{"compound": "pristine platinum (111) surface", "system": "one impact of a neutral 14.3 eV Xe atom, projectile launched 45° from the normal, aimed to miss one top-layer platinum atom by 0.70 Å and another by 1.57 Å, 0 K substrate, taken when the projectile feels the strongest force", "method": "PBEsol on r2SCAN geometries", "remark": "not checked against measurements; one trajectory, not a mean", "E_pot − E_pot(slab at rest, projectile at ∞) [eV]": 6.66}
{"compound": "pristine tungsten (100) surface", "system": "one impact of a neutral 8 eV He atom, incident along the normal, on a line that passes 1.36 Å from W at the top and 1.23 Å from W 1.5 Å below the top, slab at 0 K, at the moment of the greatest force on the projectile", "method": "DFT (r2SCAN)", "remark": "not checked against measurements; one trajectory, not a mean", "E_pot − E_pot(slab at rest, projectile at ∞) [eV]": 6.41}
{"compound": "bare m-HfO2(-111) surface", "system": "one impact of a neutral 25 eV H atom, incident along the normal, on a line that passes 0.80 Å from O 1.2 Å below the top and 1.59 Å from Hf 1.2 Å below the top, slab at 0 K, at the moment of the greatest force on the projectile", "method": "PBEsol on r2SCAN geometries", "remark": "not checked against measurements; one trajectory, not a mean", "E_pot − E_pot(slab at rest, projectile at ∞) [eV]": 8.47}
{"compound": "bare Si(100), with buckled dimers (p(2×2))", "system": "one impact of a neutral 12 eV He atom, incident along the normal, aimed at a point 0.1 Å from the middle of the widest gap between the top atoms, on a line that passes 2.00 Å from Si 1.4 Å below the top and 0.10 Å from Si 2.7 Å below the top, slab at 0 K, at the moment of the greatest force on the projectile", "method": "PBEsol on r2SCAN geometries", "remark": "not checked against measurements; one trajectory, not a mean", "E_pot − E_pot(slab at rest, projectile at ∞) [eV]": 10.38}
{"compound": "single MoS2 sheet", "system": "one impact of a neutral 15 eV Ar atom, incident along the normal, on a line that passes 1.44 Å from S at the top and 1.89 Å from S at the top, slab at 0 K, at the moment of the greatest force on the projectile", "method": "RPBE on r2SCAN geometries", "remark": "not checked against measurements; one trajectory, not a mean", "E_pot − E_pot(slab at rest, projectile at ∞) [eV]": 8.08}
{"compound": "Mo(110), with half a layer of O in threefold hollows (2×1)", "system": "one impact of a neutral 25 eV Ar atom, incident along the normal, aimed at a point 0.1 Å from the highest Mo atom, on a line that passes 1.77 Å from O 1.1 Å above the top and 1.78 Å from O 1.1 Å above the top, slab at 0 K, at the moment of the greatest force on the projectile", "method": "PBEsol on r2SCAN geometries", "remark": "not checked against measurements; one trajectory, not a mean", "E_pot − E_pot(slab at rest, projectile at ∞) [eV]": 16.37}